YPt2GaGe (P4/nmm, No. 129) / DFT (PBEsol) / formation energy -0.96 eV/atom
BaCaFeN2 (C2/m, No. 12) / DFT (PBEsol) (remark: not the ground state) / formation energy -0.69 eV/atom
CaAl2Se2Te2 (Cccm, No. 66) / hybrid DFT (HSE06) / formation energy -1.13 eV/atom
MnP-type PdSi (Pnma) / DFT (LDA) (remark: doubtful: it includes the strain energy of another functional's geometry) / formation energy -0.61 eV/atom; vs measured: formation enthalpy -57.7 kJ/mol (298 K)
Ti2GaSnGe2 (P1, No. 1) / DFT (r2SCAN) / formation energy -0.34 eV/atom
La2Ti3MnB4 (C222, No. 21) / DFT (PBEsol) / formation energy -0.13 eV/atom
Fe3RuCoNi2 (Amm2, No. 38) / DFT (r2SCAN) / formation energy 0.01 eV/atom
Ca3Cu2O5 (Immm, No. 71) / DFT (r2SCAN) / formation energy -2.23 eV/atom
ordered Rb2KAs0.25P0.75 (Imm2, No. 44) / MACE-MPA-0 (machine-learned potential) / formation energy -0.21 eV/atom
ordered Cd0.4Zn0.6S0.8Se0.2 (Imm2, No. 44) / DFT (LDA) (remark: doubtful: it includes the strain energy of another functional's geometry) / formation energy -0.76 eV/atom
TiNbGaC (P63mc, No. 186) / SevenNet-0 (machine-learned potential) / formation energy -0.73 eV/atom
Co4Al5Si (C2/m) / PET-OMat-S (machine-learned potential) / formation energy -0.48 eV/atom
Ag2CdGeSe3Te (Cm) / DFT (r2SCAN) / formation energy -0.32 eV/atom
YScCu2 (P4/mmm) / r2SCAN-L (remark: doubtful: it includes the strain energy of another functional's geometry) / formation energy -0.24 eV/atom
TiCoAl (Cmcm) / MACE-MPA-0 (machine-learned potential) / formation energy -0.52 eV/atom
TaSn2 (I4/mcm) / MS-PBEl (remark: doubtful: it includes the strain energy of another functional's geometry) / formation energy -0.04 eV/atom
TaTi4C5 (I4/m, No. 87) / r2SCAN+SOC (remark: doubtful: it includes the strain energy of another functional's geometry) / formation energy -1.04 eV/atom
cesium tetrafluoroborate (Pnma, No. 62) / hybrid DFT (HSE06) / formation energy -3.19 eV/atom; vs measured: formation enthalpy -1887.8 kJ/mol (298 K)
Cu2Au7 (P-31m, No. 162) / DFT (LDA) (remark: doubtful: it includes the strain energy of another functional's geometry) / formation energy 0.03 eV/atom
Sc6Zn6SnSi2 (C2/m, No. 12) / DFT (PBEsol) / formation energy -0.48 eV/atom
Ti4WGe3 (I4/mcm, No. 140) / DFT (PBEsol) / formation energy -0.65 eV/atom
MgCu3Zn2 (P63/mmc) / hybrid DFT (HSE06) (remark: doubtful: it includes the strain energy of another functional's geometry) / formation energy -0.10 eV/atom
Tl4InBr5 (I4/m, No. 87) / SCAN+rVV10 (remark: doubtful: it includes the strain energy of another functional's geometry) / formation energy -0.97 eV/atom
MnRuCoSi (F-43m, No. 216) / MACE-MPA-0 (machine-learned potential) / formation energy -0.42 eV/atom